Relaxed structures from a DFT study of NH3 adsorbed on Rh(211) precovered with 1.7 hfac per nm²

They can include metastable forms and reference structures, such as a clean host or a free molecule. Learned potentials proposed many of the starting structures, and made any amorphous part.

A slab (C15F18H6NO6Rh120), relaxed in rev-vdW-DF2 with the first 60 atoms held:
166
Lattice="13.4753 0 0 -2.6951 13.2031 0 0 0 27.5" pbc="T T F"
Rh 6.738 0 6
Rh -0.27 1.32 6
Rh 6.199 2.641 6
Rh -0.808 3.961 6
Rh 5.66 5.281 6
Rh -1.347 6.601 6
Rh 5.121 7.922 6
Rh -1.887 9.242 6
Rh 4.582 10.562 6
Rh -2.426 11.883 6
Rh 2.156 0.44 6.778
Rh 8.624 1.76 6.778
Rh 1.617 3.081 6.778
Rh 8.085 4.401 6.778
Rh 1.078 5.721 6.778
Rh 7.546 7.042 6.778
Rh 0.539 8.362 6.778
Rh 7.007 9.682 6.778
Rh 0 11.002 6.778
Rh 6.468 12.323 6.778
Rh 11.05 0.88 7.556
Rh 4.043 2.2 7.556
Rh 10.511 3.521 7.556
Rh 3.504 4.841 7.556
Rh 9.972 6.161 7.556
Rh 2.965 7.482 7.556
Rh 9.433 8.802 7.556
Rh 2.426 10.122 7.556
Rh 8.894 11.443 7.556
Rh 1.887 12.763 7.556
Rh 0 0 8.334
Rh 6.468 1.32 8.334
Rh -0.539 2.641 8.334
Rh 5.929 3.961 8.334
Rh -1.078 5.281 8.334
Rh 5.39 6.601 8.334
Rh -1.617 7.922 8.334
Rh 4.851 9.242 8.334
Rh -2.156 10.562 8.334
Rh 4.312 11.883 8.334
Rh 8.894 0.44 9.112
Rh 1.887 1.76 9.112
Rh 8.355 3.081 9.112
Rh 1.347 4.401 9.112
Rh 7.816 5.721 9.112
Rh 0.808 7.042 9.112
Rh 7.277 8.362 9.112
Rh 0.27 9.682 9.112
Rh 6.738 11.002 9.112
Rh -0.269 12.323 9.112
Rh 4.312 0.88 9.89
Rh 10.78 2.2 9.89
Rh 3.773 3.521 9.89
Rh 10.241 4.841 9.89
Rh 3.234 6.161 9.89
Rh 9.702 7.482 9.89
Rh 2.695 8.802 9.89
Rh 9.163 10.122 9.89
Rh 2.156 11.443 9.89
Rh 8.624 12.763 9.89
Rh 5.103 7.919 10.646
Rh 11.563 9.236 10.646
Rh 11.031 11.883 10.645
Rh 13.187 1.321 10.655
Rh 6.176 2.64 10.652
Rh 12.638 3.955 10.664
Rh 5.64 5.274 10.652
Rh 12.108 6.593 10.653
Rh 4.564 10.56 10.651
Rh 4.015 13.199 10.653
Rh 2.141 0.435 11.389
Rh 8.596 1.758 11.402
Rh 1.592 3.079 11.4
Rh 8.062 4.402 11.424
Rh 1.053 5.715 11.391
Rh 7.519 7.033 11.412
Rh 0.511 8.357 11.401
Rh 6.993 9.675 11.387
Rh -0.028 10.995 11.402
Rh 6.445 12.322 11.394
Rh 11.055 0.885 12.216
Rh 4.045 2.187 12.205
Rh 3.505 4.859 12.211
Rh 9.969 6.146 12.196
Rh 2.965 7.489 12.179
Rh 9.441 8.805 12.22
Rh 2.43 10.121 12.205
Rh 8.898 11.443 12.176
Rh 1.885 12.744 12.232
Rh 10.515 3.505 12.253
Rh 0.017 0.012 13.01
Rh 6.454 1.315 13.021
Rh -0.526 2.644 13.036
Rh 5.931 3.962 13.022
Rh -1.073 5.275 13.034
Rh 5.385 6.61 13.003
Rh -1.608 7.92 13.014
Rh 4.865 9.241 13.011
Rh -2.159 10.572 13.005
Rh 4.328 11.876 13.021
Rh 8.85 0.434 13.689
Rh 1.872 1.763 13.69
Rh 8.322 3.042 13.688
Rh 1.352 4.415 13.702
Rh 7.787 5.739 13.741
Rh 0.777 7.023 13.682
Rh 7.292 8.391 13.689
Rh 0.227 9.687 13.689
Rh 6.708 10.989 13.678
Rh -0.285 12.32 13.693
Rh 3.726 3.506 14.414
Rh 9.711 7.484 14.445
Rh 2.144 11.426 14.449
Rh 4.263 0.887 14.477
Rh 10.729 2.167 14.483
Rh 10.17 4.822 14.524
Rh 3.202 6.156 14.487
Rh 2.642 8.771 14.461
Rh 9.135 10.135 14.466
Rh 8.589 12.736 14.457
O 7.266 5.609 15.797
O 3.648 6.88 16.313
C 3.449 8.195 16.319
O 9.679 10.835 16.271
C 9.436 12.139 16.301
C 10.303 5.837 16.444
O 9.915 7.1 16.393
F -1.679 12.505 16.443
C 7.951 4.859 16.531
F 5.82 8.419 16.497
O 1.996 11.098 16.526
C 8.037 12.579 16.503
N 4.388 0.814 16.604
O 10.517 1.785 16.556
C 9.381 4.703 16.551
F -0.884 6.505 16.608
C 2.065 8.668 16.551
F 4.667 10.271 16.612
F 13.219 1.06 16.687
H 1.397 7.848 16.833
H 7.393 11.739 16.795
H 5.242 1.28 16.928
C 4.652 8.95 16.912
C 1.595 9.96 16.93
C 10.601 12.932 16.912
H 1.71 13.035 16.92
C 10.313 0.645 17.039
H 3.585 1.278 17.04
F 12.148 4.404 17.038
F 7.196 2.667 17.098
H 9.754 3.839 17.108
C 11.668 5.666 17.133
F -0.754 9.692 17.167
C 7.125 3.978 17.5
F 5.83 4.321 17.507
C 0.367 9.985 17.87
F 8.209 0.123 18.015
C 9.457 0.577 18.323
F 4.62 8.85 18.267
F 10.614 12.753 18.258
F 0.209 11.202 18.427
F 11.56 5.96 18.452
F 7.594 4.044 18.761
F 9.339 1.774 18.913
F 0.482 9.078 18.863
F 7.297 12.917 19.212

A slab (C15F18H6NO6Rh120), relaxed in rev-vdW-DF2 with the first 60 atoms held:
166
Lattice="13.4753 0 0 -2.6951 13.2031 0 0 0 27.5" pbc="T T F"
Rh 6.738 0 6
Rh -0.27 1.32 6
Rh 6.199 2.641 6
Rh -0.808 3.961 6
Rh 5.66 5.281 6
Rh -1.347 6.601 6
Rh 5.121 7.922 6
Rh -1.887 9.242 6
Rh 4.582 10.562 6
Rh -2.426 11.883 6
Rh 2.156 0.44 6.778
Rh 8.624 1.76 6.778
Rh 1.617 3.081 6.778
Rh 8.085 4.401 6.778
Rh 1.078 5.721 6.778
Rh 7.546 7.042 6.778
Rh 0.539 8.362 6.778
Rh 7.007 9.682 6.778
Rh 0 11.002 6.778
Rh 6.468 12.323 6.778
Rh 11.05 0.88 7.556
Rh 4.043 2.2 7.556
Rh 10.511 3.521 7.556
Rh 3.504 4.841 7.556
Rh 9.972 6.161 7.556
Rh 2.965 7.482 7.556
Rh 9.433 8.802 7.556
Rh 2.426 10.122 7.556
Rh 8.894 11.443 7.556
Rh 1.887 12.763 7.556
Rh 0 0 8.334
Rh 6.468 1.32 8.334
Rh -0.539 2.641 8.334
Rh 5.929 3.961 8.334
Rh -1.078 5.281 8.334
Rh 5.39 6.601 8.334
Rh -1.617 7.922 8.334
Rh 4.851 9.242 8.334
Rh -2.156 10.562 8.334
Rh 4.312 11.883 8.334
Rh 8.894 0.44 9.112
Rh 1.887 1.76 9.112
Rh 8.355 3.081 9.112
Rh 1.347 4.401 9.112
Rh 7.816 5.721 9.112
Rh 0.808 7.042 9.112
Rh 7.277 8.362 9.112
Rh 0.27 9.682 9.112
Rh 6.738 11.002 9.112
Rh -0.269 12.323 9.112
Rh 4.312 0.88 9.89
Rh 10.78 2.2 9.89
Rh 3.773 3.521 9.89
Rh 10.241 4.841 9.89
Rh 3.234 6.161 9.89
Rh 9.702 7.482 9.89
Rh 2.695 8.802 9.89
Rh 9.163 10.122 9.89
Rh 2.156 11.443 9.89
Rh 8.624 12.763 9.89
Rh 6.174 2.636 10.647
Rh 12.647 3.955 10.644
Rh 5.643 5.284 10.643
Rh 12.107 6.6 10.647
Rh 11.031 11.885 10.647
Rh 13.184 1.314 10.656
Rh 5.102 7.929 10.653
Rh 11.563 9.239 10.651
Rh 4.558 10.563 10.661
Rh 4.017 13.195 10.653
Rh 2.142 0.438 11.394
Rh 8.596 1.753 11.396
Rh 1.582 3.075 11.405
Rh 8.058 4.402 11.396
Rh 1.061 5.719 11.389
Rh 7.527 7.053 11.398
Rh 0.519 8.358 11.396
Rh 6.986 9.695 11.428
Rh -0.025 10.993 11.406
Rh 6.447 12.314 11.417
Rh 11.05 0.899 12.228
Rh 4.043 2.215 12.22
Rh 10.511 3.524 12.179
Rh 3.505 4.841 12.172
Rh 9.966 6.173 12.203
Rh 2.971 7.477 12.212
Rh 9.443 8.796 12.244
Rh 2.438 10.093 12.237
Rh 8.892 11.455 12.197
Rh 1.883 12.77 12.217
Rh 0.029 0.008 13.021
Rh 6.46 1.325 13.02
Rh 12.926 2.63 13.027
Rh 5.931 3.975 13.005
Rh -1.062 5.283 12.992
Rh 5.403 6.618 13.009
Rh -1.606 7.928 13.009
Rh 4.858 9.251 13.022
Rh -2.158 10.569 13.01
Rh 4.32 11.896 13.029
Rh 8.872 0.482 13.679
Rh 1.886 1.766 13.695
Rh 8.31 3.082 13.672
Rh 1.307 4.386 13.68
Rh 7.779 5.734 13.682
Rh 0.773 7.032 13.681
Rh 7.27 8.369 13.698
Rh 0.253 9.681 13.695
Rh -0.279 12.317 13.697
Rh 6.725 11.025 13.788
Rh 3.751 3.534 14.444
Rh 10.201 4.834 14.427
Rh 2.099 11.435 14.426
Rh 4.279 0.86 14.481
Rh 10.722 2.236 14.496
Rh 3.189 6.112 14.452
Rh 9.706 7.457 14.492
Rh 2.674 8.749 14.512
Rh 9.141 10.136 14.462
Rh 8.639 12.796 14.486
O 6.244 11.271 15.87
O 10.47 2.85 16.422
O 3.883 4.11 16.384
C 9.899 4.062 16.415
C 10.773 5.223 16.431
H 4.983 6.427 16.448
C 3.891 6.513 16.405
F -0.629 7.133 16.402
O 9.251 10.649 16.387
C 9.229 11.969 16.407
F 7.787 2.952 16.523
F 0.853 4.576 16.524
C 3.184 5.251 16.487
C 10.483 6.658 16.487
O 9.322 7.231 16.509
C 3.377 7.882 16.527
O 2.138 8.262 16.451
F -1.853 12.027 16.512
N 4.365 1.135 16.599
H 11.83 4.969 16.562
C 6.697 12.205 16.575
C 8.016 12.773 16.553
F 11.502 8.819 16.748
F 7.73 5.116 16.765
F 5.612 8.725 16.823
F 13.272 0.717 16.854
H 5.314 0.947 16.939
H 4.112 2.1 16.86
C 8.481 4.025 17.006
C 11.677 7.511 16.978
C 10.499 12.579 17.027
H 3.722 0.493 17.074
H 10.827 0.522 17.078
F 3.94 10.132 17.07
F 4.472 12.955 17.053
C 4.331 8.855 17.237
C 1.887 5.043 17.293
C 5.697 12.761 17.62
F 1.465 6.147 17.921
F 8.783 0.729 18.152
F 2.103 4.096 18.24
F 8.558 3.871 18.349
F 11.817 7.337 18.319
F 10.514 12.344 18.363
F 4.312 8.595 18.572
F 5.551 11.874 18.626

A slab (C15F18H6NO6Rh120), relaxed in rev-vdW-DF2 with the first 60 atoms held:
166
Lattice="13.4753 0 0 -2.6951 13.2031 0 0 0 27.5" pbc="T T F"
Rh 6.738 0 6
Rh -0.27 1.32 6
Rh 6.199 2.641 6
Rh -0.808 3.961 6
Rh 5.66 5.281 6
Rh -1.347 6.601 6
Rh 5.121 7.922 6
Rh -1.887 9.242 6
Rh 4.582 10.562 6
Rh -2.426 11.883 6
Rh 2.156 0.44 6.778
Rh 8.624 1.76 6.778
Rh 1.617 3.081 6.778
Rh 8.085 4.401 6.778
Rh 1.078 5.721 6.778
Rh 7.546 7.042 6.778
Rh 0.539 8.362 6.778
Rh 7.007 9.682 6.778
Rh 0 11.002 6.778
Rh 6.468 12.323 6.778
Rh 11.05 0.88 7.556
Rh 4.043 2.2 7.556
Rh 10.511 3.521 7.556
Rh 3.504 4.841 7.556
Rh 9.972 6.161 7.556
Rh 2.965 7.482 7.556
Rh 9.433 8.802 7.556
Rh 2.426 10.122 7.556
Rh 8.894 11.443 7.556
Rh 1.887 12.763 7.556
Rh 0 0 8.334
Rh 6.468 1.32 8.334
Rh -0.539 2.641 8.334
Rh 5.929 3.961 8.334
Rh -1.078 5.281 8.334
Rh 5.39 6.601 8.334
Rh -1.617 7.922 8.334
Rh 4.851 9.242 8.334
Rh -2.156 10.562 8.334
Rh 4.312 11.883 8.334
Rh 8.894 0.44 9.112
Rh 1.887 1.76 9.112
Rh 8.355 3.081 9.112
Rh 1.347 4.401 9.112
Rh 7.816 5.721 9.112
Rh 0.808 7.042 9.112
Rh 7.277 8.362 9.112
Rh 0.27 9.682 9.112
Rh 6.738 11.002 9.112
Rh -0.269 12.323 9.112
Rh 4.312 0.88 9.89
Rh 10.78 2.2 9.89
Rh 3.773 3.521 9.89
Rh 10.241 4.841 9.89
Rh 3.234 6.161 9.89
Rh 9.702 7.482 9.89
Rh 2.695 8.802 9.89
Rh 9.163 10.122 9.89
Rh 2.156 11.443 9.89
Rh 8.624 12.763 9.89
Rh 12.643 3.952 10.646
Rh 5.642 5.276 10.643
Rh 12.109 6.599 10.643
Rh 5.099 7.921 10.643
Rh 13.188 1.309 10.652
Rh 6.175 2.633 10.653
Rh 11.567 9.242 10.653
Rh 4.556 10.565 10.653
Rh 11.025 11.877 10.665
Rh 4.021 13.199 10.653
Rh 2.138 0.44 11.401
Rh 8.598 1.752 11.41
Rh 1.587 3.068 11.407
Rh 8.072 4.394 11.387
Rh 1.054 5.71 11.399
Rh 7.527 7.043 11.389
Rh 0.52 8.355 11.389
Rh 6.972 9.683 11.405
Rh -0.023 10.993 11.401
Rh 6.443 12.327 11.425
Rh 11.048 0.868 12.197
Rh 10.524 3.527 12.221
Rh 3.503 4.822 12.198
Rh 9.981 6.165 12.176
Rh 2.961 7.476 12.176
Rh 9.436 8.811 12.213
Rh 2.432 10.101 12.216
Rh 1.882 12.771 12.205
Rh 4.041 2.223 12.253
Rh 8.897 11.432 12.251
Rh 6.462 1.333 13.011
Rh -0.531 2.634 13.017
Rh 5.961 3.965 12.997
Rh -1.066 5.284 13.007
Rh 5.404 6.604 12.992
Rh -1.611 7.936 13.002
Rh 4.824 9.236 13.021
Rh -2.142 10.561 13.036
Rh 4.31 11.892 13.023
Rh -2.691 13.196 13.035
Rh 8.86 0.463 13.742
Rh 1.869 1.761 13.702
Rh 8.377 3.112 13.686
Rh 1.324 4.389 13.693
Rh 7.787 5.715 13.669
Rh 0.774 7.041 13.682
Rh 7.229 8.361 13.684
Rh 0.284 9.666 13.7
Rh 6.7 10.969 13.688
Rh -0.286 12.31 13.694
Rh 10.785 2.206 14.448
Rh 3.2 6.16 14.422
Rh 2.113 11.431 14.417
Rh 4.245 0.833 14.479
Rh 3.83 3.565 14.506
Rh 10.215 4.864 14.466
Rh 9.649 7.464 14.453
Rh 2.67 8.771 14.531
Rh 9.105 10.093 14.479
Rh 8.549 12.749 14.523
O 8.343 0.364 15.815
H 5.234 6.589 16.097
C 4.31 6.011 16.208
O 10.738 5.583 16.27
C 10.49 6.887 16.299
F -0.656 7.348 16.26
C 11.386 0.551 16.444
O 11.012 1.818 16.393
C 4.49 4.559 16.37
O 3.153 8.115 16.396
F 6.88 4.9 16.481
C 3.121 6.79 16.506
C 9.097 7.328 16.506
O 8.862 9.735 16.547
C 7.757 12.63 16.549
C 6.328 12.793 16.531
N 4.071 0.822 16.598
F 0.207 1.196 16.633
O 3.516 3.701 16.562
F 6.162 2.844 16.673
F 11.513 9.027 16.744
H 8.46 6.492 16.813
H 3.331 0.19 16.917
H 3.84 1.786 16.892
C 5.854 4.134 16.939
F 1.184 5.384 16.945
C 11.664 7.688 16.869
H 4.953 0.544 17.04
C 8.681 8.598 17.044
F 10.522 12.299 17.037
C 12.745 0.364 17.14
F 5.605 10.596 17.087
H 8.122 11.759 17.098
C 2.067 6.242 17.503
C 5.504 11.889 17.481
F 4.195 12.221 17.464
F 1.378 7.253 18.056
F 6.623 8.035 18.084
F 11.797 7.418 18.189
F 5.831 4.271 18.288
C 7.862 8.529 18.352
F 12.63 0.642 18.462
F 2.691 5.582 18.514
F 5.941 11.98 18.753
F 7.728 9.732 18.926
F 8.45 7.696 19.238

A slab (C15F18H6NO6Rh120), relaxed in rev-vdW-DF2 with the first 60 atoms held:
166
Lattice="13.4753 0 0 -2.6951 13.2031 0 0 0 27.5" pbc="T T F"
Rh 6.738 0 6
Rh -0.27 1.32 6
Rh 6.199 2.641 6
Rh -0.808 3.961 6
Rh 5.66 5.281 6
Rh -1.347 6.601 6
Rh 5.121 7.922 6
Rh -1.887 9.242 6
Rh 4.582 10.562 6
Rh -2.426 11.883 6
Rh 2.156 0.44 6.778
Rh 8.624 1.76 6.778
Rh 1.617 3.081 6.778
Rh 8.085 4.401 6.778
Rh 1.078 5.721 6.778
Rh 7.546 7.042 6.778
Rh 0.539 8.362 6.778
Rh 7.007 9.682 6.778
Rh 0 11.002 6.778
Rh 6.468 12.323 6.778
Rh 11.05 0.88 7.556
Rh 4.043 2.2 7.556
Rh 10.511 3.521 7.556
Rh 3.504 4.841 7.556
Rh 9.972 6.161 7.556
Rh 2.965 7.482 7.556
Rh 9.433 8.802 7.556
Rh 2.426 10.122 7.556
Rh 8.894 11.443 7.556
Rh 1.887 12.763 7.556
Rh 0 0 8.334
Rh 6.468 1.32 8.334
Rh -0.539 2.641 8.334
Rh 5.929 3.961 8.334
Rh -1.078 5.281 8.334
Rh 5.39 6.601 8.334
Rh -1.617 7.922 8.334
Rh 4.851 9.242 8.334
Rh -2.156 10.562 8.334
Rh 4.312 11.883 8.334
Rh 8.894 0.44 9.112
Rh 1.887 1.76 9.112
Rh 8.355 3.081 9.112
Rh 1.347 4.401 9.112
Rh 7.816 5.721 9.112
Rh 0.808 7.042 9.112
Rh 7.277 8.362 9.112
Rh 0.27 9.682 9.112
Rh 6.738 11.002 9.112
Rh -0.269 12.323 9.112
Rh 4.312 0.88 9.89
Rh 10.78 2.2 9.89
Rh 3.773 3.521 9.89
Rh 10.241 4.841 9.89
Rh 3.234 6.161 9.89
Rh 9.702 7.482 9.89
Rh 2.695 8.802 9.89
Rh 9.163 10.122 9.89
Rh 2.156 11.443 9.89
Rh 8.624 12.763 9.89
Rh 5.104 7.918 10.646
Rh 11.562 9.237 10.645
Rh 11.031 11.884 10.645
Rh 13.187 1.322 10.654
Rh 6.175 2.637 10.654
Rh 12.639 3.956 10.662
Rh 5.64 5.274 10.655
Rh 12.108 6.594 10.651
Rh 4.564 10.559 10.655
Rh 4.016 13.199 10.652
Rh 2.14 0.439 11.39
Rh 8.598 1.757 11.399
Rh 1.592 3.081 11.4
Rh 8.06 4.402 11.425
Rh 1.056 5.716 11.391
Rh 7.522 7.029 11.42
Rh 0.51 8.357 11.398
Rh 6.993 9.674 11.387
Rh -0.028 10.995 11.4
Rh 6.445 12.321 11.396
Rh 11.056 0.886 12.212
Rh 4.038 2.215 12.21
Rh 10.511 3.51 12.249
Rh 3.505 4.858 12.225
Rh 9.971 6.15 12.194
Rh 2.967 7.486 12.177
Rh 9.44 8.807 12.22
Rh 2.432 10.114 12.208
Rh 8.9 11.446 12.177
Rh 1.888 12.74 12.217
Rh 0.013 0.014 13.011
Rh 6.453 1.313 13.024
Rh -0.532 2.646 13.039
Rh 5.932 3.959 13.023
Rh -1.066 5.279 13.026
Rh 5.392 6.61 13
Rh -1.608 7.926 13.012
Rh 4.867 9.236 13.013
Rh 11.316 10.572 13.005
Rh 4.322 11.872 13.027
Rh 8.844 0.437 13.685
Rh 1.872 1.757 13.692
Rh 8.324 3.041 13.687
Rh 1.344 4.41 13.698
Rh 0.773 7.031 13.676
Rh 7.298 8.386 13.692
Rh 0.231 9.694 13.687
Rh 6.705 10.982 13.678
Rh -0.286 12.324 13.691
Rh 7.787 5.729 13.763
Rh 4.25 0.872 14.417
Rh 9.714 7.485 14.444
Rh 10.735 2.168 14.481
Rh 3.742 3.503 14.479
Rh 10.188 4.825 14.517
Rh 3.184 6.179 14.455
Rh 2.638 8.772 14.47
Rh 9.136 10.133 14.469
Rh 2.133 11.447 14.466
Rh 8.579 12.729 14.452
O 7.31 5.595 15.832
O 9.69 10.85 16.264
C 9.419 12.15 16.302
C 10.437 5.826 16.411
O 3.509 6.802 16.358
O 10.102 7.105 16.367
C 3.361 8.132 16.352
O 10.474 1.748 16.529
C 9.46 4.731 16.535
F 5.736 8.316 16.505
C 1.996 8.665 16.518
O 1.933 11.097 16.519
F -1.704 12.519 16.487
C 8.01 12.531 16.532
N 3.805 3.766 16.599
F -0.724 6.398 16.567
F 13.194 1.082 16.665
C 8.047 5.011 16.654
F 4.601 10.174 16.709
H 3.902 4.76 16.85
H 1.284 7.872 16.771
H 7.395 11.665 16.794
C 10.15 0.584 16.913
C 10.57 12.959 16.921
H 4.594 3.256 17.007
H 2.94 3.416 17.022
F 12.223 4.317 16.997
C 4.578 8.844 16.957
C 1.575 9.973 16.955
F 7.778 0.624 17.069
H 9.808 3.872 17.118
C 11.794 5.597 17.094
F -0.718 9.609 17.427
F 6.749 3.295 17.663
C 8.906 0.538 17.829
C 7.303 4.521 17.918
C 0.445 9.988 18.014
F 6.298 5.354 18.243
F 4.566 8.687 18.308
F 10.549 12.81 18.271
F 11.705 5.895 18.414
F 0.278 11.206 18.545
F 6.131 12.605 18.549
F 8.909 1.578 18.686
F 8.116 4.395 18.977
F 0.705 9.115 19.015
